Cl substituting for Si at the (112)[1-10] symmetric tilt grain boundary in C11b WSi2, most stable site, one solute atom per 0.82 nm² by DFT (r2SCAN) => d_min(Cl-W) at the Cl solute 2.53 angstrom, d_min(Cl-Si) at the Cl solute 2.56 angstrom, net Bader charge of the Cl solute -0.76 e, volume of the Voronoi polyhedron around the Cl solute 17.8 Å3